Computed values

Formula & Theory & Remark & Result \\
\hline
silver(100) (Fm$\bar{3}$m)/lead titanate (100) (P4mm) interface & r2SCAN+rVV10 & this method failed a lab check: work of separation & work of interfacial separation 1.07 J/m^2 \\
TaNi$_{3}$(010) (Pmmn)/FeCo(110) (Pm$\bar{3}$m) interface & r2SCAN+rVV10 & - & work of interfacial separation 4.53 J/m^2; shortest film–substrate distance 2.19 Å; work function of TaNi$_{3}$ minus that of FeCo -0.21 eV \\
I41/amd Mo2N(100) on R-3m B6O(10-11) & r2SCAN+rVV10 & this method failed a lab check: work of separation & work of interfacial separation 3.39 J/m^2 \\
Cmcm FeAl6(100) on P213 CoSi(110) & r2SCAN+rVV10 & - & work of interfacial separation 2.95 J/m^2; shortest film–substrate distance 2.28 Å; work function of FeAl$_{6}$ minus that of CoSi -1.11 eV \\
R-3m LaCuO2(01-12) on P63/mmc WS2(0001) & r2SCAN+rVV10 & - & work of interfacial separation 0.43 J/m^2; shortest film–substrate distance 2.98 Å; interface dipole Δ -0.31 eV \\
praseodymium oxybromide (001) (P4/nmm)/barium selenide (100) (Fm$\bar{3}$m) interface & r2SCAN+rVV10 & - & work of interfacial separation 0.23 J/m^2; shortest film–substrate distance 3.64 Å; interface dipole Δ -0.11 eV \\
dinickel germanide (100) (Pnma)/zirconium triselenide (001) (P2$_{1}$/m) interface & r2SCAN+rVV10 & this method failed a lab check: work of separation & work of interfacial separation 1.18 J/m^2 \\
I-42m Ag2ZnSnS4(001) on Pnma LaScO3(100) & r2SCAN+rVV10 & - & work of interfacial separation 0.58 J/m^2; shortest film–substrate distance 2.29 Å; interface dipole Δ 0.65 eV \\
zinc(0001) (P6$_{3}$/mmc)/tin dioxide (110) (P4$_{2}$/mnm) interface & r2SCAN+rVV10 & this method failed a lab check: work of separation & work of interfacial separation 1.12 J/m^2 \\
interface between thallium(0001) and potassium bromide (001) & r2SCAN+rVV10 & this method failed a lab check: a work of adhesion's change between two substrates & work of separation (WoS) 0.25 J/m^2; work of adhesion (limited to the metal's work of cohesion) 0.25 J/m^2; contact angle 117 ° \\
tungsten disilicide (001) (I4/mmm)/platinum diphosphide (110) (Pa$\bar{3}$) interface & r2SCAN+rVV10 & this method failed a lab check: work of separation & work of interfacial separation 2.83 J/m^2 \\
CaPdF$_{6}$(01$\bar{1}$2) (R$\bar{3}$)/zirconia(210) (Pca2$_{1}$) interface & r2SCAN+rVV10 & - & work of interfacial separation 1.07 J/m^2; shortest film–substrate distance 2.13 Å; interface dipole Δ 0.68 eV \\